A Hf atom (bonded to 6 O at 2.03 to 2.17 Å; 2.0 Å from the defect's centre; 2.8 Å into the monoclinic HfO2(010) from the electrode's outer plane) at an O vacancy (1.8 Å into the monoclinic HfO2(010) from the electrode's outer plane) in a stack of W(110)–monoclinic HfO2(010)–W(110) junction with O added at an areal density of 5.6 nm⁻² was studied in r2SCAN ΔSCF (remark: atoms' shifts narrowly missed their lab check; one small model of the interface; without the defect, a final state screened by an electron from the metal, up to 1 eV under the poorly screened one; a final state screened by an electron from the metal, up to 1 eV under the poorly screened one; the frozen core made Hf's shifts 21% too large in test molecules), where its core-level Hf 4f binding-energy shift (relative to the same atom without the defect) equals -0.79 eV. A Hf atom (bonded to 6 O at 1.96 to 2.33 Å; 2.3 Å from the defect's centre; 0.6 Å into the amorphous HfO2 from the interface) at an O vacancy (charge 0; 1.3 Å into the amorphous In2O3 from the interface) in a stack of amorphous HfO2 on amorphous In2O3 was studied in PBEsol ΔSCF on HSE06 geometries (remark: atoms' shifts narrowly missed their lab check; one small model of the interface; the frozen core made Hf's shifts 21% too large in test molecules), where its core-level Hf 4f binding-energy shift (relative to the mean line inside the amorphous HfO2 without the defect) equals -0.31 eV, its initial-state part of the Hf 4f shift (relative to the mean line inside the amorphous HfO2 without the defect) equals -0.03 eV and its final-state (screening) part of the Hf 4f shift (relative to the mean line inside the amorphous HfO2 without the defect) equals -0.28 eV. A defect pair of a gallium atom occupying an indium lattice site and a hafnium atom occupying an indium lattice site in bixbyite diindium trioxide (charge +1, on the In site with 6 O at 2.18 Å and the In site with 6 O at 2.13 to 2.23 Å, atom: Hf with 6 O at 2.06 to 2.18 Å, part of the defect) was studied in HSE06 ΔSCF on r2SCAN geometries (remark: such values missed their lab check, which had only other elements; the frozen core may make Hf's shifts 10 to 20% too large), where its core-level Hf 4f binding-energy shift (relative to Hf on In's site at charge +1) equals -0.03 eV. A Hf atom (bonded to 4 O at 2.07 to 2.12 Å and 3 N at 2.42 to 2.61 Å; 2.6 Å from the defect's centre; 0.8 Å into the amorphous HfO2 from the interface at the N face (000-1) of GaN) at an N dangling bond (backed by three Ga) (charge -1; 0.9 Å into the GaN from the interface at the N face (000-1) of GaN) in a stack of HfO2 layer on the (0001) surface of GaN was studied in r2SCAN ΔSCF on HSE06 geometries (remark: atoms' shifts narrowly missed their lab check; one small model of the interface; the frozen core made Hf's shifts 21% too large in test molecules), where its core-level Hf 4f binding-energy shift (relative to the same atom without the defect) equals -0.18 eV. Within HSE06 ΔSCF on HSE06+D3(BJ) geometries, a Hf atom (bonded to 4 O at 1.94 to 2.01 Å and 1 Se at 3.15 Å; 4.6 Å from the defect's centre; 1.4 Å into the amorphous HfO2 from the interface) at an O vacancy with added H (charge +3; 0.9 Å into the amorphous HfO2 from the interface) in a stack of amorphous HfO2 on monolayer WSe2 (remark: atoms' shifts narrowly missed their lab check; one small model of the interface; includes a wider rearrangement of the stack; an unsure alignment; atoms move off their sites; the passivant doesn't stay bonded at the defect; the frozen core made Hf's shifts 21% too large in test molecules) is found to have a core-level Hf 4f binding-energy shift (relative to the same atom without the defect) of 0.30 eV. A Hf atom (bonded to 5 O at 1.96 to 2.40 Å; 1.8 Å from the defect's centre; 1.3 Å into the monoclinic HfO2 from the interface) at an O vacancy (charge -2; 2.5 Å into the monoclinic HfO2 from the interface) in a stack of m-phase HfO2(001) on an amorphous SiO2 layer was studied in HSE06 ΔSCF (remark: atoms' shifts narrowly missed their lab check; one small model of the interface; the frozen core made Hf's shifts 21% too large in test molecules), where its core-level Hf 4f binding-energy shift (relative to the mean line inside the monoclinic HfO2 without the defect) equals -2.74 eV. A Hf atom (bonded to 6 O at 2.05 to 2.23 Å; 2.4 Å from the defect's centre; 5.6 Å into the amorphous HfO2 from the interface) at an O vacancy (charge +2; 6.2 Å into the amorphous HfO2 from the interface) in a stack of single-layer WS2 with an amorphous HfO2 overlayer was studied in PBEsol ΔSCF on HSE06+D3(BJ) geometries (remark: atoms' shifts narrowly missed their lab check; one small model of the interface; includes a wider rearrangement of the stack; the frozen core made Hf's shifts 21% too large in test molecules), where its core-level Hf 4f binding-energy shift (relative to the mean line inside the amorphous HfO2 without the defect) equals 0.86 eV, its initial-state part of the Hf 4f shift (relative to the mean line inside the amorphous HfO2 without the defect) equals 0.92 eV and its final-state (screening) part of the Hf 4f shift (relative to the mean line inside the amorphous HfO2 without the defect) equals -0.06 eV. Within r2SCAN ΔSCF, a defect pair of a tantalum atom occupying a hafnium lattice site and an oxygen interstitial in ordered Hf0.5Zr0.5O2 (No. 7) (polar orthorhombic phase, Hf and Zr in alternate (001) planes, charge -1, atom: Hf with 8 O at 2.05 to 2.36 Å, 4.2 Å from the defect) (remark: such values missed their lab check, which had only other elements; the frozen core may make Hf's shifts 10 to 20% too large) is found to have a core-level Hf 4f binding-energy shift (relative to the perfect crystal) of -0.08 eV, an initial-state part of the Hf 4f shift (relative to the perfect crystal) of -0.02 eV and a final-state (screening) part of the Hf 4f shift (relative to the perfect crystal) of -0.06 eV.